With r2SCAN with HSE06's shift, we obtain for amorphous Sn–Ga–In–O (17.9 at.% Sn, 10.6 at.% Ga, 8 at.% In and 63.6 at.% O) (remark: a learned potential made the glass) a RI at 633 nm of 2.054.
With a learned potential, we obtain for amorphous As24Sb14Se62 a volumetric mass density of 4.602 g/cm³, a number of atoms per unit volume of 32.99 atoms/nm³ and a ⟨CN⟩ of 2.471.
Calculations on amorphous Al–B–Mg–O (25.1 at.% Al, 13 at.% B, 2.4 at.% Mg and 59.5 at.% O) with r2SCAN with HSE06's shift (remark: a learned potential made the glass) yield a computed Tauc gap of 6.08 eV and a RI at 633 nm of 1.620.
With r²SCAN, we obtain for amorphous Zn51Si27Sn13In9 oxide (remark: a learned potential made the glass) a static dielectric constant of 10.5.
With r²SCAN, we obtain for amorphous Al36Mg36Hf28 oxide (remark: a learned potential made the glass) a static dielectric constant of 12.4.
With r²SCAN, we obtain for amorphous Hf–Y–Ta–O (20.4 at.% Hf, 10.7 at.% Y, 3.5 at.% Ta and 65.5 at.% O) (remark: a learned potential made the glass) a static dielectric constant of 19.3.
Calculations on amorphous SiTe (atomic ratio Si:Te = 11:89) with r2SCAN+rVV10 (remark: a learned potential made the glass) yield a volumetric mass density of 5.333 g/cm³, a Young's modulus E of 18.5 GPa, a CN_avg of 2.41 and a formation energy per atom (E_form) of 0.0930 eV per atom.
Calculations on amorphous SiBCO (atomic ratio Si:B:C:O = 38:13:43:6, ρ = 2.226 g/cm³) with r2SCAN with HSE06's shift (remark: a learned potential made the glass; this method failed a lab check: refractive index) yield a RI at 633 nm of 2.568.